DFT results

With PET-MAD-S 1.6+D3(BJ) (machine-learned potential), we obtain for a two-dimensional crystal of MoW₂S₄Se₂ (+2% in-plane biaxial strain) an energy relative to the unstrained cell of 12.69 meV/atom and a mean in-plane stress, positive in tension of 3.264 N/m.
With GFN1-xTB (tight binding), we obtain for the tin germanide SnGe₃ (P4̄m2) (+1% (100) biaxial strain) an energy relative to the unstrained cell of 1.814 meV/atom and a mean in-plane stress, positive in tension of 1.070 GPa.
Calculations on CsTlCl3 (Fm-3m) (+1% uniaxial strain along [110]) with PET-OMAD-S (machine-learned potential) yield an energy relative to the unstrained cell of 0.104 meV/atom and a uniaxial stress, positive in tension of 0.091 GPa.
With PET-OMat-S (machine-learned potential), we obtain for Al₃GaB₂As₆ (Cm) (-1.5% (001) biaxial strain) an energy relative to the unstrained cell of 4.467 meV/atom and a mean in-plane stress, positive in tension of -2.453 GPa.
With DFT-LDA, we obtain for SiGe₇ (Pmm2) (shear strain of +2.25% between the [100] and [010] directions) an energy relative to the unstrained cell of 1.472 meV/atom and a shear stress of 0.974 GPa.
With PET-OMat-S (machine-learned potential), we obtain for a sheet of MoSSe (+0.5% uniaxial strain in its plane, at right angles to a shortest lattice vector) an energy relative to the unstrained cell of 0.205 meV/atom and a uniaxial stress, positive in tension of 0.469 N/m.
With MACE-MPA-0 (machine-learned potential), we obtain for the hafnium molybdenum nitride HfMoN₂ (P6̄m2) (shear strain of +0.75% between the [112̄0] and [0001] directions) an energy relative to the unstrained cell of 0.196 meV/atom and a shear stress of 0.768 GPa.
With CHGNet 0.3.0 (machine-learned potential), we obtain for the cerium silicide CeSi (Pnma) (-1% uniaxial deformation along [010]) an energy relative to the unstrained cell of 0.391 meV/atom and a uniaxial stress, positive in tension of -0.540 GPa.
Calculations on the potassium bismuth hafnium oxide KBiHf₂O₆ (Pmm2) (-1.5% uniaxial deformation along [010]) with GGA-PBE yield an energy relative to the unstrained cell of 2.203 meV/atom and a uniaxial stress, positive in tension of -3.159 GPa.
Calculations on BN (P6̄m2) (+1.5% (0001) biaxial strain) with vdW-DF yield an energy relative to the unstrained cell of 12.75 meV/atom and a mean in-plane stress, positive in tension of 13.78 GPa.
With MACE-MPA-0 (machine-learned potential), we obtain for a two-dimensional crystal of hafnium zirconium tin selenide HfZrSn₂Se₈ (-2.4% in-plane uniaxial strain perpendicular to the shortest lattice vector) an energy relative to the unstrained cell of 3.814 meV/atom and a uniaxial stress, positive in tension of -1.186 N/m.
With PET-OMAD-S (machine-learned potential), we obtain for SnSi₃Ge₄ (Amm2) (under biaxial strain of -3% in the (010) plane, other dimensions fixed) an energy relative to the unstrained cell of 21.73 meV/atom and a mean in-plane stress, positive in tension of -5.411 GPa.
Calculations on rhombohedral Sb (R3̄m) (+2.4% [0001] uniaxial strain, lateral dimensions fixed) with GGA-PBEsol yield an energy relative to the unstrained cell of 2.816 meV/atom and a uniaxial stress, positive in tension of 1.240 GPa.
Calculations on β-Nb2N (P-31m) (-3.6% biaxial strain in the (0001) plane) with DFT-LDA yield an energy relative to the unstrained cell of 53.81 meV/atom and a mean in-plane stress, positive in tension of -18.97 GPa.
Calculations on SnSiGe₂ (I4̄2d) (-3% (001) biaxial strain) with PET-MAD-S 1.6 (machine-learned potential) yield an energy relative to the unstrained cell of 14.93 meV/atom and a mean in-plane stress, positive in tension of -3.360 GPa.
Calculations on Ge₃Si₃N₈ (R3̄m) (+1.2% uniaxial deformation along [11̄00]) with PET-OMat-S (machine-learned potential) yield an energy relative to the unstrained cell of 2.149 meV/atom and a uniaxial stress, positive in tension of 6.028 GPa.
Calculations on Al₆As₅Sb (P3m1) (+1% (0001) biaxial strain) with PET-MAD-S 1.6 (machine-learned potential) yield an energy relative to the unstrained cell of 2.015 meV/atom and a mean in-plane stress, positive in tension of 1.358 GPa.
Calculations on Ba₄SbNbS₈ (C2/m) (+2.4% uniaxial deformation along [010]) with SevenNet-l3i5 (machine-learned potential) yield an energy relative to the unstrained cell of 2.503 meV/atom and a uniaxial stress, positive in tension of 1.109 GPa.
Calculations on ZnGeN₂ (P3m1) (+2.25% (0001) biaxial strain) with DFT-LDA yield an energy relative to the unstrained cell of 12.86 meV/atom and a mean in-plane stress, positive in tension of 8.060 GPa.
With PET-OMat-S+D3(BJ) (machine-learned potential), we obtain for Ag₂K₂SeTe (P4mm) (+2.4% [001] uniaxial strain, lateral dimensions fixed) an energy relative to the unstrained cell of 2.363 meV/atom and a uniaxial stress, positive in tension of 1.120 GPa.
Calculations on Al₃GaP₃As (R3m) (+1% uniaxial deformation along [0001]) with MACE-MPA-0+D3(BJ) (machine-learned potential) yield an energy relative to the unstrained cell of 0.917 meV/atom and a uniaxial stress, positive in tension of 1.418 GPa.
Calculations on the magnesium tantalum niobium oxide MgTaNbO₆ (P4̄2₁m) (-1.2% (001) biaxial strain) with PET-OMat-S (machine-learned potential) yield an energy relative to the unstrained cell of 3.255 meV/atom and a mean in-plane stress, positive in tension of -3.722 GPa.
Calculations on the indium aluminum nitride InAlN₂ (P3m1) (-1.5% uniaxial deformation along [0001]) with GGA-PBEsol yield an energy relative to the unstrained cell of 2.211 meV/atom and a uniaxial stress, positive in tension of -3.488 GPa.
With GGA-PBE, we obtain for kesterite-type SnZnCu₂Se₄ (-1.5% uniaxial deformation along [001]) an energy relative to the unstrained cell of 0.753 meV/atom and a uniaxial stress, positive in tension of -0.622 GPa.
Calculations on SiGe (Pmma) (-1% (001) biaxial strain) with PET-OMat-S (machine-learned potential) yield an energy relative to the unstrained cell of 1.882 meV/atom and a mean in-plane stress, positive in tension of -1.381 GPa.
Calculations on the strontium ruthenium zinc oxide Sr₆Ru₂ZnO₁₂ (C2/m) (+1.5% (001) biaxial strain) with PET-OMat-S (machine-learned potential) yield an energy relative to the unstrained cell of 2.795 meV/atom and a mean in-plane stress, positive in tension of 2.067 GPa.
With PBE+D3(BJ), we obtain for SnW₂TaSe₃S₅ (P3m1) (+2.4% (0001) biaxial strain) (remark: doubtful) an energy relative to the unstrained cell of 11.58 meV/atom.
With r²SCAN, we obtain for Ti2CGe MAX phase (P63/mmc) (+3% uniaxial strain along [0001]) an energy relative to the unstrained cell of 9.206 meV/atom and a uniaxial stress, positive in tension of 7.384 GPa.
With GGA-PBE, we obtain for InTlAsBr (Fmmm) (+2% (100) biaxial strain) (remark: doubtful: it includes the strain energy of another functional's geometry) an energy relative to the unstrained cell of -8.975 meV/atom.
With PET-MAD-S 1.6 (machine-learned potential), we obtain for the hafnium tungsten nitride HfWN₂ (P6̄m2) (-2.4% uniaxial deformation along [0001]) an energy relative to the unstrained cell of 9.946 meV/atom and a uniaxial stress, positive in tension of -12.17 GPa.
Calculations on YScFe4 (F-43m) (-1.5% biaxial strain in the (001) plane, other dimensions held) with SevenNet-l3i5 (machine-learned potential) yield an energy relative to the unstrained cell of 5.049 meV/atom and a mean in-plane stress, positive in tension of -3.670 GPa.
With PET-OMat-S (machine-learned potential), we obtain for the Ti-Ru-Ir-Al compound TiRuIrAl (P4mm) (+2% [110] uniaxial strain, lateral dimensions fixed) an energy relative to the unstrained cell of 6.353 meV/atom and a uniaxial stress, positive in tension of 6.988 GPa.